When AuIn [P63/mmc] is calculated with GGA-PBEsol, the N(E) within ~0.2 eV of E_F is 0.458 states/eV per atom and the Fermi-surface average of v_F is 9.666 10⁵ m/s.
We ran GGA-PBEsol on Ga3 Pd1 Rh2 Sc3 [P6̄2m, #189] and found that its elastic tensor component C11 is 183.5 GPa, its elastic tensor component C12 is 112.2 GPa, its elastic tensor component C13 is 125.0 GPa, its elastic tensor component C33 is 100.7 GPa and its elastic tensor component C44 is 58.82 GPa.
When a neutral Si vacancy defect (VSi) (site 1 of 2) in Si2 Sr1 [R3̄m, #166] (24-atom cell) is calculated with r²SCAN, the N(E) within ~0.4 eV of E_F is 0.235 states/eV per atom.
We ran HSE on the Ga1 In1 N1 Sb1 (100) surface [Pmn2₁, #31] (5.7 Å film) and found that its valence band maximum below the vacuum level is 5.37 eV.
We ran r2SCAN+D3(BJ) on S2 Se2 V1 Zr1 [P3̄m1, #164] and found that its cell length a is 3.554 Å and its unit-cell parameter c is 11.86 Å.
We ran r2SCAN+SOC on Al3 Au2 Hf3 Ir1 [P6̄2m, #189] and found that its N(E) within ~0.2 eV of E_F is 0.458 states/eV per atom.
When substitutional Cr on the Co site (CrCo) in cubic Laves phase NbCo₂ (1 in 16) is calculated with HISS, the N(E) within ~0.4 eV of E_F is 0.645 states/eV per atom.
We ran BEEF-vdW on the As1 Ba2 Ga1 Pt6 (112̄0) surface [R3̄m, #166] (10.0 Å film) and found that its WF is 4.47 eV.